At the r²SCAN+rVV10 level, MoF6 adsorbed on a full inhibitor layer of butylphosphonic acid (bound by BuPO3H2 → PC4H10O3* + ½ H2; 5.4 per nm²) on bare W(110) (1.48 nm² cell) (remark: not checked against measurements; the adsorbed precursor is ionized, so this holds only at about one per cell) shows an E_ads of the molecule (negative = bound) of -2.12 eV. According to transition-state theory on optB88-vdW//r²SCAN+rVV10, the reaction Ru(tmm)(CO)3 → C7H5O3Ru* + H* (by C-H scission, and then H2O leaves to the gas; Ru(tmm)(CO)3 = tricarbonyl(trimethylenemethane)ruthenium) at a full inhibitor layer of butanethiol (bound by BuSH + OH* → C4H9S* + H2O; 5.7 per nm²), less one molecule per cell, on Co native oxide surface model: wurtzite CoO(0001), 5.7 OH/nm², all bridging (1.40 nm² cell, gas at 10 Pa) (remark: not checked against measurements; from a constrained structure, not a true saddle; the highest top is that of the by-product's leaving; the true top may be higher; this method nearly closes the oxide's gap; with estimated vibrations) has a lg(r_net / s⁻¹) per site, competing pathways excluded, T = 150 °C of -32.8, a lg(r_net / s⁻¹) per site, competing pathways excluded, T = 250 °C of -26.6 and a lg(r_net / s⁻¹) per site, competing pathways excluded, T = 350 °C of -22.5. According to optB88-vdW//r²SCAN+rVV10, the reaction Ru(EtCp)2 → C14H17Ru* + H* (by C-H scission; Ru(EtCp)2 = bis(ethylcyclopentadienyl)ruthenium) at a full inhibitor layer of p-toluidine (bound by toluidine → C7H8N* + ½ H2; 4.0 per nm²) on bare Cu(111) surface (1.48 nm² cell) (remark: not checked against measurements) has an apparent activation energy relative to the separated reactants of 1.87 eV, a reaction barrier from the adsorbed state of 2.69 eV, a ΔE_TS = E_TS(with inhibitor) − E_TS(without inhibitor), best site on each surface of 1.70 eV and a reaction energy from the separated reactants to the adsorbed products of 1.29 eV. According to rev-vdW-DF2//r²SCAN+rVV10, the reaction C5H13O2Si* + H2 → C5H14O2Si + H* at a full inhibitor layer of trimethoxy(propyl)silane (bound by Si(nPr)(OMe)3 + H* → SiC5H13O2* + CH4O; 2.0 per nm²) on amorphous WO3 with an OH density of 4.1 nm⁻², as a model of native W oxide (1.46 nm² cell) (remark: r2SCAN+rVV10 missed its lab check on layers' densities and losses; one patch of a glass that a learned potential made) has a reaction energy from the separated reactants to the adsorbed products of 1.10 eV, a reaction energy between isolated reactants and isolated products of 1.91 eV and an energy cost of desorbing the volatile by-product of 0.81 eV. According to transition-state theory on HSE06-D3(BJ)//r²SCAN+rVV10, the reaction O-H* + MoO2Cl2 → O-MoO2Cl* + HCl at a full inhibitor layer of bis(dimethylamino)dimethylsilane (bound by SiMe2(NMe2)2 + H* → SiC4H12N* + C2H7N; 1.7 per nm²) on amorphous HfO2 with 6.7 OH per nm² (1.19 nm² cell, gas at 10 Pa) (remark: not checked against measurements; a structure isn't fully relaxed; from a constrained structure, not a true saddle; one patch of a glass that a learned potential made; with estimated vibrations) has a lg(r_net / s⁻¹) per site, competing pathways excluded, T = 250 °C of 4.2, a lg(r_net / s⁻¹) per site, competing pathways excluded, T = 400 °C of 4.2 and a lg(r_net / s⁻¹) per site, competing pathways excluded, T = 550 °C of 4.1. According to r²SCAN+rVV10, (ethylcyclopentadienyl)(pyrrolyl)ruthenium adsorbed on a full inhibitor layer of acetylacetone (enol) (bound by Hacac → C5H7O2* + ½ H2; 3.4 per nm²), less one molecule per cell, on bare TiN(100) (1.78 nm² cell) has a nearest-neighbour distance from the molecule's N to inhibitor H of 2.48 Å, a height of the precursor's Ru relative to the undisturbed layer's topmost non-H atom of 3.0 Å and a net Bader charge of the adsorbed molecule of 0.00 e. According to r²SCAN+rVV10, the reaction HfCl4 → HfCl3* + Cl* at a full inhibitor layer of pyridine (bound by pyridine → C5H4N* + ½ H2; 4.2 per nm²), less one molecule per cell, on bare Pt(111) surface (1.67 nm² cell) (remark: not checked against measurements; the inhibitors move aside, over an unknown barrier; the top may be a constrained point on the way into the layer) has an apparent activation energy relative to the separated reactants of -0.60 eV and a ΔE_TS = E_TS(with inhibitor) − E_TS(without inhibitor), best site on each surface of 1.09 eV. According to transition-state theory on rev-vdW-DF2//r²SCAN+rVV10, the reaction HfCp(NMe2)3 → Hf(C5H5)(NMe2)2* + NMe2* (HfCp(NMe2)3 = (cyclopentadienyl)tris(dimethylamido)hafnium) at a full inhibitor layer of benzenethiol (bound by PhSH → C6H5S* + ½ H2; 1.9 per nm²) on bare Ru(0001) surface (1.57 nm² cell, gas at 10 Pa) (remark: not checked against measurements; the inhibitors move aside, over an unknown barrier; the product can fall back, so it assumes a further step that takes 1 s; with estimated vibrations) has a lg(r_net / s⁻¹) per site, competing pathways excluded, T = 150 °C of -23.4, a lg(r_net / s⁻¹) per site, competing pathways excluded, T = 250 °C of -22.4 and a lg(r_net / s⁻¹) per site, competing pathways excluded, T = 350 °C of -22.1. According to HSE06-D3(BJ)//r²SCAN+rVV10, the reaction Cl* + Si3H8 → H* + SiH(SiH3)2Cl on (2×1)-reconstructed Si0.5Ge0.5(100) with each dimer atom capped by one Cl (1.22 nm² cell) (remark: not checked against measurements; one random arrangement of the alloy) has a reaction energy from the separated reactants to the adsorbed products of -0.68 eV, a reaction energy between isolated reactants and isolated products of -0.16 eV and an energy cost of desorbing the volatile by-product of 0.52 eV. At the HSE06-D3(BJ)//r²SCAN+rVV10 level, the reaction O-[C3H9Si]* + NiCp2 → O-Ni(C5H5)* + [C3H9Si]C5H5 (NiCp2 = bis(cyclopentadienyl)nickel) at a full inhibitor layer of (dimethylamino)trimethylsilane (bound by SiMe3(NMe2) + H* → SiC3H9* + C2H7N; 2.8 per nm²) on a-SiO2 (4.1 OH/nm²) (1.45 nm² cell) (remark: not checked against measurements; one patch of a glass that a learned potential made; the slab has a lower form) shows an apparent activation energy relative to the separated reactants of 2.84 eV, a reaction barrier from the adsorbed state of 3.42 eV and a reaction energy between isolated reactants and isolated products of 1.76 eV. According to transition-state theory on r²SCAN+rVV10, the reaction [C6H6N]* + Ru(tmm)(CO)3 → [C6H6N]Ru(tmm)(CO)2* + CO (Ru(tmm)(CO)3 = tricarbonyl(trimethylenemethane)ruthenium) at a full inhibitor layer of aniline (bound by aniline → C6H6N* + H*; 2.7 per nm²) on bare amorphous Al2O3 (1.11 nm² cell, gas at 10 Pa) (remark: not checked against measurements; an unconfirmed saddle; one patch of a glass that a learned potential made; with estimated vibrations) has a lg(r_net / s⁻¹) per site, competing pathways excluded, T = 150 °C of -15.0, a lg(r_net / s⁻¹) per site, competing pathways excluded, T = 250 °C of -12.0 and a lg(r_net / s⁻¹) per site, competing pathways excluded, T = 350 °C of -10.0. At the transition-state theory on r²SCAN+rVV10 level, the reaction [C4H7O]* + Ru(tmm)(CO)3 → [C4H7O]Ru(tmm)(CO)2* + CO (Ru(tmm)(CO)3 = tricarbonyl(trimethylenemethane)ruthenium) at a full inhibitor layer of butanal (bound by butanal → C4H7O* + ½ H2; 6.1 per nm²) on bare Co(0001) surface (1.47 nm² cell, gas at 10 Pa) (remark: not checked against measurements; from a constrained structure, not a true saddle; with estimated vibrations) shows a log₁₀ of the Arrhenius prefactor for the surface reaction starting from the adsorbed state, in s⁻¹, at 250 °C of 12.5 and a log10 of the surface reaction rate constant relative to the adsorbed state, k in s⁻¹, T = 250 °C of -50.1. According to transition-state theory on rev-vdW-DF2//r²SCAN+rVV10 (no better than guessing on published processes), the initial uptake of (benzene)(1,3-cyclohexadiene)ruthenium with no inhibitor on Cu(111) (bare) versus SiOCH, represented by methylated amorphous SiO2 with 2.8 Si–CH3 and 1.4 OH per nm² (precursor at 10 Pa) (remark: this method missed its lab check on sticking probabilities; first steps on ideal surfaces, not a film's selectivity; one patch of a glass that a learned potential made; the limits are for a further step that takes 1 s or no time; the slab may have a lower form; this approach missed its lab check on selectivity; uptake on Cu(111) may be too high; uptake on SiOCH may be too low) has a lower estimate of log10 of the relative uptake rate, Cu(111) vs. SiOCH, at T = 150 °C of 4.1, a lower estimate of log10 of the relative uptake rate, Cu(111) vs. SiOCH, at T = 250 °C of 3.7, a lower estimate of log10 of the relative uptake rate, Cu(111) vs. SiOCH, at T = 350 °C of 3.4, an upper bound on log10 of the uptake-rate ratio, Cu(111) to SiOCH, at 150 °C of 7.5, an upper bound on log10 of the uptake-rate ratio, Cu(111) to SiOCH, at 250 °C of 8.9 and an upper bound on log10 of the uptake-rate ratio, Cu(111) to SiOCH, at 350 °C of 9.9. At the rev-vdW-DF2//r²SCAN+rVV10 level, the reaction [C9H21NO3Si]H* + Ru(EtCp)2 → [C9H21NO3Si]Ru(EtCp)* + EtCpH (Ru(EtCp)2 = bis(ethylcyclopentadienyl)ruthenium) at a full inhibitor layer of (3-aminopropyl)triethoxysilane (bound by APTES → SiC9H22NO3* + H*; 1.7 per nm²) on non-crystalline Si3N4 with 4.3 surface NH2 and 4.3 surface NH per square nanometer (1.16 nm² cell) (remark: not checked against measurements; a spectator ligand has slipped on or left its metal; an unconfirmed saddle; its edge-sharing tetrahedra may be unusually reactive; one patch of a glass that a learned potential made; the reference layer relaxed to a lower form; the slab has a lower form) shows an apparent activation energy relative to the separated reactants of 2.78 eV and a reaction barrier from the adsorbed state of 3.56 eV. At the transition-state theory on optB88-vdW//r²SCAN+rVV10 level, the reaction MoO2Cl2 → MoO2Cl* + Cl* at a full inhibitor layer of butyltrihydroxysilane (bound by Si(nBu)(OH)3 → SiC4H11O3* + ½ H2; 5.2 per nm²) on bare Mo(110) surface (1.54 nm² cell, gas at 10 Pa) (remark: not checked against measurements; from a constrained structure, not a true saddle; the adsorbed precursor is ionized, so this holds only at about one per cell; the inhibitors move aside, over an unknown barrier; the reference layer relaxed to a lower form; the top may be a constrained point on the way into the layer; with estimated vibrations) shows a log10 of the surface reaction rate constant relative to the adsorbed state, k in s⁻¹, T = 400 °C of -6.3. According to r²SCAN+rVV10, the reaction C6H11* + H2O → C6H12O + H* at a full inhibitor layer of 3-hexyne (bound by hexyne + H* → C6H11*; 2.7 per nm²) on amorphous MoO3 slab with a surface OH density of 4.1 per nm², modeling the native oxide on molybdenum (1.46 nm² cell) (remark: an unconfirmed saddle; one patch of a glass that a learned potential made) has a lower bound on the imaginary frequency of the transition state of 42 cm^-1.